According to PBEsol on HSE06 geometries, the complex formed by a Mn-for-Ga substitution and the N vacancy in gallium nitride (GaN) (charge +2, spin 3/2, about Cs symmetry, nucleus: Ga with 4 N at 1.93 to 1.99 Å, 3.17 Å from the atom with the most spin, mean of 2 alike) (remark: may be spin-contaminated) has a ⁶⁹Ga quadrupole coupling constant of 11.5 MHz and a spin-up minus spin-down electron count in the atom's Voronoi cell of 0.011 electrons.